{"compound": "low-density non-crystalline InGaZnO4 (mass density 4.75 g/cm³)", "system": "Zn atom (bonded to 4 O; 2.46 Å from the defect) at interstitial H (charge -1; as a hydroxyl; nearest metals Ga at 2.4 Å, Zn at 2.5 Å, In at 2.5 Å, Zn at 3.0 Å and In at 3.0 Å)", "method": "DFT-r2SCAN", "remark": "such values missed their lab check; a learned potential made the glass; it may ionize in a larger cell; metals trap two of the electrons, and in HSE06 such forms are almost never as stable as charge +1", "quadrupole coupling C_Q of ⁶⁷Zn [MHz]": 20.9, "field-gradient asymmetry η": 0.60}
{"compound": "a-InGaZnO (In:Ga:Zn = 2:1:3)", "system": "Zn atom (bonded to 4 O; 3.62 Å from the defect) at an O vacancy holding two H (charge 0; as two H on metals; the missing O was bonded to 1 In and 2 Zn; nearest metals Zn at 2.2 Å, In at 2.2 Å, Zn at 2.4 Å, In at 2.9 Å and Zn at 3.2 Å)", "method": "LAK on r2SCAN geometries", "remark": "such values missed their lab check; a learned potential made the glass", "quadrupole coupling C_Q of ⁶⁷Zn [MHz]": 20.6}
{"compound": "a-InGaZnO (In:Ga:Zn = 1:3:6)", "system": "Zn atom (bonded to 4 O at 1.89 to 2.09 Å), defect-free, quenched sample 3", "method": "LAK on r2SCAN geometries", "remark": "such values missed their lab check; a learned potential made the glass", "quadrupole coupling C_Q of ⁶⁷Zn [MHz]": 30.5}
{"compound": "amorphous Ga-Zn oxide (Ga:Zn = 5:1)", "system": "Zn atom (bonded to 5 O; to 4 O without the defect; 3.38 Å from the defect) at interstitial H (charge +1; as a hydroxyl; nearest metals Ga at 2.3 Å, Ga at 2.4 Å, Ga at 2.5 Å, Ga at 2.5 Å and Ga at 3.1 Å)", "method": "LAK on r2SCAN geometries", "remark": "such values missed their lab check; a learned potential made the glass; the sign means little, as η is near 1", "quadrupole coupling C_Q of ⁶⁷Zn [MHz]": -18.7}
{"compound": "a-InGaZnO (In:Ga:Zn = 4:2:3)", "system": "Zn atom (neighbours O at 1.98, 2.00 and 2.12 Å; H at 1.62 Å; nearest metal In at 3.02 Å; 1.62 Å from the defect) at an O vacancy holding one H (charge +1; as H on metal; the missing O was bonded to 3 In and 1 Zn; nearest metals In at 1.9 Å, Zn at 2.0 Å, In at 2.5 Å, In at 3.1 Å and Zn at 3.5 Å)", "method": "LAK on r2SCAN geometries", "remark": "such values missed their lab check; a learned potential made the glass", "quadrupole coupling C_Q of ⁶⁷Zn [MHz]": 27.3, "field-gradient asymmetry η": 0.72}
{"compound": "amorphous indium-zinc oxide (1:3 In:Zn)", "system": "Zn atom (bonded to 4 O; 3.19 Å from the defect) at an O vacancy (charge +2; the missing O was bonded to 1 In and 3 Zn; nearest metals Zn at 1.7 Å, In at 2.0 Å, Zn at 2.6 Å, Zn at 3.1 Å and Zn at 3.2 Å)", "method": "DFT-r2SCAN", "remark": "such values missed their lab check; a learned potential made the glass", "quadrupole coupling C_Q of ⁶⁷Zn [MHz]": 22.1, "field-gradient asymmetry η": 0.20}
{"compound": "amorphous gallium-zinc oxide (1:2 Ga:Zn)", "system": "Zn atom (bonded to 4 O; 2.49 Å from the defect) at interstitial H (charge -1; as a hydroxyl; nearest metals Zn at 2.5 Å, Zn at 2.7 Å, Zn at 2.8 Å, Ga at 2.9 Å and Ga at 3.0 Å)", "method": "DFT-r2SCAN", "remark": "such values missed their lab check; a learned potential made the glass; it may ionize in a larger cell; metals trap two of the electrons, and in HSE06 such forms are almost never as stable as charge +1", "quadrupole coupling C_Q of ⁶⁷Zn [MHz]": 13.2, "field-gradient asymmetry η": 0.07}
{"compound": "amorphous gallium-zinc oxide (1:1 Ga:Zn)", "system": "Zn atom (bonded to 4 O; 3.60 Å from the defect) at an O vacancy holding one H (charge -1; as H on metal; the missing O was bonded to 2 Ga and 2 Zn; nearest metals Ga at 1.5 Å, Ga at 1.6 Å, Zn at 1.9 Å, Zn at 2.4 Å and Zn at 2.9 Å)", "method": "DFT-r2SCAN", "remark": "such values missed their lab check; a learned potential made the glass; metals trap two of the electrons, and in HSE06 such forms are almost never as stable as charge +1", "quadrupole coupling C_Q of ⁶⁷Zn [MHz]": -16.2, "field-gradient asymmetry η": 0.42}
{"compound": "a-InGaZnO (In:Ga:Zn = 1:1:4)", "system": "Zn atom (bonded to 4 O; to 5 O without the defect; 1.99 Å from the defect) at an O vacancy (charge +2; the missing O was bonded to 1 In and 3 Zn; nearest metals Zn at 2.0 Å, Zn at 2.3 Å, In at 2.4 Å, Zn at 2.6 Å and Zn at 3.3 Å)", "method": "LAK on r2SCAN geometries", "remark": "such values missed their lab check; a learned potential made the glass", "quadrupole coupling C_Q of ⁶⁷Zn [MHz]": 14.9}
{"compound": "a-InGaZnO (In:Ga:Zn = 5:1:6)", "system": "Zn atom (bonded to 4 O at 1.92 to 2.08 Å), defect-free, quenched sample 2", "method": "DFT-r2SCAN", "remark": "such values missed their lab check; a learned potential made the glass", "quadrupole coupling C_Q of ⁶⁷Zn [MHz]": -22.4, "field-gradient asymmetry η": 0.42}
{"compound": "a-InGaZnO (In:Ga:Zn = 1:1:2)", "system": "Zn atom (bonded to 4 O; 3.96 Å from the defect) at interstitial H (charge +1; as a hydroxyl; nearest metals Ga at 2.4 Å, Zn at 2.5 Å, Zn at 2.6 Å, Zn at 2.8 Å and Ga at 2.9 Å)", "method": "LAK on r2SCAN geometries", "remark": "such values missed their lab check; a learned potential made the glass", "quadrupole coupling C_Q of ⁶⁷Zn [MHz]": -29.1}
{"compound": "amorphous indium-zinc oxide (1:1 In:Zn)", "system": "Zn atom (bonded to 4 O at 1.93 to 2.08 Å), defect-free, quenched sample 2", "method": "DFT-r2SCAN", "remark": "such values missed their lab check; a learned potential made the glass", "quadrupole coupling C_Q of ⁶⁷Zn [MHz]": -16.0, "field-gradient asymmetry η": 0.34}